[r2SCAN+rVV10 shifted to the HSE06 gap] C15H13ClN2S (P-1): onset of direct absorption at 1 per μm = 3.69 eV, calculated onset above band gap = 0.06 eV, onset of direct absorption at 10 per μm = 3.87 eV, direct absorption at 589 nm = 0.00 per μm, efficiency of an ideal solar cell 0.5 μm thick by direct absorption = 0.6 %
[DFT-r2SCAN] tetragonal La4Ge2Te (I-42d): states at the Fermi level = 0.84 per eV per atom
[DFT-HSE06] monoclinic SrAl2TeO6 (C2/c): calculated least direct gap = 4.76 eV, calculated band gap with spin-orbit coupling = 4.68 eV, calculated least direct gap with spin-orbit coupling = 4.73 eV
[DFT-r2SCAN] orthorhombic K2CuCl2F2 (Cmce): electron effective mass = 8.50 m_e